Calculated properties

Compound	Space group	Functional	Calculated energy band gap [eV]
NbW	No. 38	rev-vdW-DF2	0.00